Calculated properties

Q: What does transition-state theory on r2SCAN+rVV10 give for tris(tert-butoxy)(hydroxy)silane adsorbed on a full inhibitor layer of (dimethylamino)trimethylsilane (bound by SiMe3(NMe2) + H* → SiC3H9* + C2H7N; 2.8 per nm²), less one molecule per cell, on amorphous SiO₂ with 4.1×10¹⁴ OH/cm² (1.45 nm² supercell, gas pressure 10 Pa) (remark: not checked against measurements; one patch of a glass that a learned potential made; the slab has a lower form; with estimated vibrations)?
A: The log10 θ_eq of the intact molecule at 250 °C, neglecting reactions is -7.6.

Q: What does transition-state theory on rev-vdW-DF2//r2SCAN+rVV10 give for H2 adsorbed on Cu2O(100) with 5.6 bridging OH per nm² (a model of copper's native oxide), carrying the product of MoCp2H2 → MoH(C5H5)2* + H* (1.43 nm² supercell, gas pressure 10 Pa) (remark: not checked against measurements)?
A: The log10 θ_eq of the intact molecule at 250 °C, neglecting reactions is -7.2.

Task: estimate the transition-state theory on r2SCAN+rVV10 result for tetrakis(dimethylamido)hafnium adsorbed on a full inhibitor layer of aniline (bound by aniline → C6H6N* + H*; 1.7 per nm²) on bare a-HfO₂ (1.19 nm² supercell, gas pressure 10 Pa) (remark: not checked against measurements; one patch of a glass that a learned potential made; with estimated vibrations).
Answer: log10 θ_eq of the intact molecule at 250 °C, neglecting reactions -2.5

Task: estimate the transition-state theory on rev-vdW-DF2//r2SCAN+rVV10 result for H2 adsorbed on OH-terminated amorphous TiO₂ (4.1 OH per nm²) carrying O-Ru(C₅H₅)(CO)₂* formed via O-H* + RuCpEt(CO)2 → O-Ru(C₅H₅)(CO)₂* + C₂H₆ (1.46 nm² supercell, gas pressure 10 Pa) (remark: not checked against measurements; one patch of a glass that a learned potential made).
Answer: log10 θ_eq of the intact molecule at 250 °C, neglecting reactions -8.1

Q: What does transition-state theory on r2SCAN+rVV10 give for Mo(CO)6 adsorbed on a full inhibitor layer of trimethoxy(propyl)silane (bound by Si(nPr)(OMe)3 → SiC5H13O2* + CH3O*; 1.7 per nm²) on clean (100) surface of TiN (1.78 nm² supercell, gas pressure 10 Pa) (remark: not checked against measurements; with estimated vibrations)?
A: The log10 θ_eq of the intact molecule at 250 °C, neglecting reactions is -8.5.

Task: estimate the transition-state theory on r2SCAN+rVV10 result for bis(diethylamino)silane adsorbed on a full inhibitor layer of aniline (bound by aniline → C6H6N* + ½ H2; 2.7 per nm²), less one molecule per cell, on bare W(110) (1.48 nm² cell, gas at 10 Pa) (remark: not checked against measurements; with estimated vibrations).
Answer: log10 θ_eq of the intact molecule at 250 °C, neglecting reactions 0.0

Task: estimate the transition-state theory on rev-vdW-DF2//r2SCAN+rVV10 result for tricarbonyl(trimethylenemethane)ruthenium adsorbed on a full inhibitor layer of butanoic acid (bound by nPrCOOH → C4H7O2* + ½ H2; 6.1 per nm²), less one molecule per cell, on bare Cu(111) surface (1.48 nm² supercell, gas pressure 10 Pa) (remark: not checked against measurements; with estimated vibrations).
Answer: log10 θ_eq of the intact molecule at 250 °C, neglecting reactions -11.4

Q: What does transition-state theory on r2SCAN+rVV10 give for bis(cyclopentadienyl)dimethylhafnium adsorbed on a full inhibitor layer of butanal (bound by butanal → C4H7O* + ½ H2; 3.8 per nm²), less one molecule per cell, on bare Ru(0001) surface (1.57 nm² supercell, gas pressure 10 Pa) (remark: not checked against measurements; the inhibitors move aside, over an unknown barrier; with estimated vibrations)?
A: The log10 θ_eq of the intact molecule at 250 °C, neglecting reactions is -5.0.